Calculated properties

Ir6Ge2Si [P-6, No. 174] by SOGGA → formation enthalpy -0.1 eV/atom
monoclinic Ba2BiTaO6 by MACE-MPA-0 (machine-learned potential) → formation enthalpy -2.7 eV/atom
LiCuAl2Se4 [I-4, No. 82] by vdW-DF2 → formation enthalpy -1.0 eV/atom
ordered In2Si1.5Ge0.5O7 [P1, No. 1] by DFT (r2SCAN) (remark: doubtful: the cell isn't fully relaxed) → formation enthalpy -2.3 eV/atom